Q: What does hybrid DFT (HSE06) give for diffusion of Si-site Ge via Si vacancies in 4H-SiC (path: the lowest for long-range travel within one plane, charge -2) (remark: a rival form or path lies close; the pair may not be bound; not checked against measurements)?
A: The migration volume (positive if pressure raises the barrier) is -1.1 Å³.